Calculated properties

Within BLYP, tetragonal Li₂B₄O₇ (I4₁cd) is found to have an ε_s of 5.6. In experiments on it, the static permittivity is 9.5 (single crystal, (110) cut, <001> propagation SAW substrate).